DFT results

Within r²SCAN+rVV10, the tetragonal (P42/nmc) phase of ZrO2 doped with Nd on 12.5% of cation sites, with 3.12% of the O sites vacant for charge compensation (relaxed lattice parameters and positions (zero stress), one Zr28Nd4O62 SQS, no configurational averaging) is found to have an effective coordination number of Nd of 7.7, a mean bond length of Nd of 2.400 Å, an effective coordination number of Zr of 6.8, a mean bond length of Zr of 2.160 Å, an effective coordination number of O of 3.5 and a mean bond length of O of 2.178 Å.